Compound  Case  Method  Remark  Nuclear quadrupole coupling constant C_Q of ¹⁷O [MHz]
amorphous InGaZnO4 (cooled at 3 K/ps)  O atom (bonded to 1 In, 1 Ga and 2 Zn at 1.85 to 2.35 Å), defect-free, quenched sample 7  r2SCAN with semicore states  such values missed their lab check; a learned potential made the glass  -2.85